Computed values

We ran DFT-PBEsol on Ir on the Ru site in Sr2CaRuO6 (P21/c, monoclinic) (1 out of 4) (remark: doubtful) and found that its substitutional energy is 0.43 eV.
We ran DFT-PBEsol on a neutral As vacancy defect in ordered In0.5Ga0.5As0.25Sb0.75 (Amm2, orthorhombic) (32 atoms per supercell, pure elements as reference) and found that its defect formation enthalpy ΔHf is 2.24 eV.
We ran DFT-r2SCAN on Pd3InSn(100) surface (C2/m, monoclinic) (t_film = 14.6 Å) and found that its DOS near EF (about ±0.2 eV) is 0.332 states/eV per atom.
When Si on the P site in ordered Ga0.5Al0.5P0.5As0.5 (P3m1, trigonal) (1 out of 9) is calculated with sX-LDA (remark: doubtful), the total spin magnetic moment of the cell is 1 Bohr magnetons.
We ran DFT-HSE06 on Mg6Pt2Ag(10-11) surface (P-3m1, trigonal) (t_film = 10.8 Å) and found that its vacuum work function is 3.70 eV.
We ran r²SCAN+SOC on the (11-20) surface of HgInPSe (R3m) (8.4 Å film) (remark: doubtful: it includes the strain energy of another functional's geometry) and found that its surface formation energy is 0.42 J/m².
When a nanosheet of VPtSe3Te (Pm, monoclinic) (2 layers thick) is calculated with rVV10, the DOS near EF (about ±0.2 eV) is 0.432 states/eV per atom, the spin polarization P close to the Fermi level is 68.99 % and the maximum site-projected spin moment is 1.096 Bohr magnetons.
We ran DFT-PBEsol on In2Al3PAs4 (Cm) and found that its calculated band gap is 0.97 eV.